Calculated properties

Within rev-vdW-DF2, SiH3N(CH3)2(a) → SiH2N(CH3)2(a) + H(a) on Si-terminated Mo3Si(110) predosed to a coverage of 7.4 Br atoms/nm² (1.35 nm² cell) (remark: this method missed its lab check on clean surfaces' barriers; getting through the layer probably has a higher barrier) is found to have an activation barrier from the adsorbed reactant of 0.86 eV and an energy of the transition state relative to the gas-phase reactant of 0.44 eV.
Within optB88-vdW//rev-vdW-DF2, SiH(CH3)3* → SiH(CH3)2* + CH3* on Mo(110) precovered with 8.0 Cl atoms/nm² (1.12 nm² cell) (remark: the same calculation in rev-vdW-DF2 missed its lab check on clean surfaces' barriers; the barrier may be too high, as the path starts above the reactants' lowest state; the layer rearranges into a higher form than its reference, and a lower one may exist) is found to have an activation barrier from the adsorbed reactant of 2.58 eV, an energy of the transition state relative to the gas-phase reactant of 2.08 eV and an energy of the transition state less that on the clean surface, both relative to the gas of 1.69 eV.
Within rev-vdW-DF2, the reaction Hf(N(CH3)2)2(NH3)(Cp)* → Hf(N(CH3)2)2(Cp)* + NH3* on Hf/N-terminated HfN(100) (remark: this method missed its lab check) is found to have an activation barrier from the adsorbed reactant of 0.25 eV.
Within RPBE//rev-vdW-DF2, the elementary step *Ti(CH3)2 → *Ti(CH2)(CH3) + *H on the Si/Ti-terminated (131) facet of TiSi2 (C54 structure, a < b < c) (remark: the barrier may be too low, as DFT didn't follow the whole path) is found to have an activation barrier from the adsorbed reactant of 1.06 eV.
Within rev-vdW-DF2, *CF4 → *CF3 + *F over W(110) (remark: this method missed its lab check) is found to have an activation barrier from the adsorbed reactant of 1.17 eV and an energy of the transition state relative to the gas-phase reactant of 1.03 eV.
Within optB88-vdW//rev-vdW-DF2, Rh(cyclohexa-1,3-diene)_ads → Rh_ads + cyclohexa-1,3-diene_ads on the (100) facet of rhodium (chd: 1,3-cyclohexadiene) (remark: the same calculation in rev-vdW-DF2 missed its lab check; the barrier may be far too high, as the path may not begin at the reactant's lowest pose; DFT didn't follow the whole path) is found to have an activation barrier from the adsorbed reactant of 1.73 eV.
the reaction NiCp(NO)* → Ni(Cp)* + NO* on Si-terminated NiSi2(111) precovered with 5.2 CH3 per nm² (1.15 nm² cell) was studied in RPBE//rev-vdW-DF2 (remark: the reactant is unbound in this method, so this means little), where its activation barrier from the adsorbed reactant equals 0.45 eV.
Within optB88-vdW//rev-vdW-DF2, the conversion of adsorbed 1,3-cyclohexadiene into cyclo[CH2CHCHCHCHCH]* and H* on Ir(111) precovered with 5.8 CO/nm² (1.03 nm² cell, chd: 1,3-cyclohexadiene) (remark: the same calculation in rev-vdW-DF2 missed its lab check on clean surfaces' barriers; the layer rearranges into a higher form than its reference, and a lower one may exist) is found to have an activation barrier from the adsorbed reactant of 0.69 eV and an energy of the transition state less that on the clean surface, both relative to the gas of 0.82 eV.
the reaction Al(C2H5)(dmap)* → Al(dmap)* + C2H5* on Al-terminated Ni2Al3(10-11) (dmap: 1-dimethylamino-2-propoxide) was studied in rev-vdW-DF2 (remark: this method missed its lab check), where its activation barrier from the adsorbed reactant equals 0.77 eV.
CH3OH* → CH3O* + H* on Cp-precovered Ru(0001) (1.3 Cp/nm²) (1.59 nm² cell) was studied in optB88-vdW//rev-vdW-DF2 (remark: the same calculation in rev-vdW-DF2 missed its lab check on clean surfaces' barriers), where its activation barrier from the adsorbed reactant equals 0.66 eV and its reverse activation barrier from the separately adsorbed products equals 1.29 eV.
the reaction Ru(tmm)(CO)3* → Ru(CH2C(CH)CH2)(CO)3* + H* on Al-terminated RuAl(100) precovered with 14.9 Al per nm² (1.61 nm² cell, tmm: trimethylenemethane) was studied in optB88-vdW//rev-vdW-DF2 (remark: the same calculation in rev-vdW-DF2 missed its lab check on clean surfaces' barriers; the surface itself rearranges; an adsorbed state may be short-lived; the layer is metastable; a lower path, on which other bonds change too, may exist), where its activation barrier from the adsorbed reactant equals 2.24 eV.
CCHCHCHCHC* → 2 CHCHC* on Si-terminated Mo5Si3(110) was studied in optB88-vdW//rev-vdW-DF2 (remark: the same calculation in rev-vdW-DF2 missed its lab check), where its activation barrier from the adsorbed reactant equals 1.61 eV.
the reaction SiCl4* → SiCl3* + Cl* on Si-terminated IrSi(011) (axes b < a < c) precovered with 2.5 CH2CHCH2 per nm² (1.57 nm² cell) was studied in r2SCAN+rVV10//rev-vdW-DF2 (remark: the same calculation in rev-vdW-DF2 missed its lab check on clean surfaces' barriers; the barrier may be too high, as the path starts above the reactants' lowest state), where its activation barrier from the adsorbed reactant equals 1.61 eV, its energy of the transition state relative to the gas-phase reactant equals 1.18 eV and its energy of the transition state less that on the clean surface, both relative to the gas equals 0.89 eV.
the elementary step CH3N(C)CH2CN(CH)CH3* + * → CH3N(C)CH2CNCH3* + CH* on Co(0001) was studied in optB88-vdW//rev-vdW-DF2 (remark: the same calculation in rev-vdW-DF2 missed its lab check), where its activation barrier from the adsorbed reactant equals 0.52 eV.
F transfer to the surface (WF6* → WF5* + F*) on the Si-terminated (112) slab of tetragonal WSi2 with a preadsorbed Cl layer of 6.4 atoms nm⁻² (1.24 nm² cell) was studied in RPBE//rev-vdW-DF2 (remark: the surface itself rearranges; the layer has a lower arrangement that the search missed; may include a further rebuilding of the surface; the reactant is unbound in this method, so this means little), where its activation barrier from the adsorbed reactant equals 0.63 eV.
Within optB88-vdW//rev-vdW-DF2, the decomposition of surface-bound SiH4 to surface-bound SiH3 and H on Si-terminated PtSi(011) (b < a < c) bearing an F precoverage of 5.7 per nm² (1.58 nm² cell) (remark: the same calculation in rev-vdW-DF2 missed its lab check on clean surfaces' barriers; the surface itself rearranges; the layer rearranges into a lower form than its reference; it may split as it lands; the layer has a lower arrangement that the search missed; counts from the reactant's rearranged layer) is found to have an activation barrier from the adsorbed reactant of 0.60 eV.